Simulation summary

Calculations on (0001)-oriented AlN with OH (θ = 0.75) and H2O (θ = 0.25) preadsorbed on separate top Al atoms, plus HF adsorbed at an areal density of 4.0 × 10¹⁴ cm⁻² (1.00 nm² supercell) with r²SCAN+rVV10 (remark: a rebuilt layer, which a real surface needn't reach; from a provisional projection; the polar slab has an unscreened field; the starting surface has a lower form) yield a mean ICOHP in the starting surface of the nitrogen–aluminum back bonds that remain intact, surface N subsequently bonded to 1 added H of -5.71 eV and a mean ICOHP of the intact N–Al back bonds after modification, for surface N bonded to 1 added H of -5.58 eV.